Calculated properties

Q: What does r2SCAN give for tetragonal CuMnGaS3 in #122 (temperature: 300)?
A: The four-phonon contribution to the total scattering rate of heat-carrying phonons at 300 K (r2SCAN) is 14.5 % and the Λ at κ_cum/κ_L = 0.5 (r2SCAN phonon BTE, 300 K) is 156.5 nm.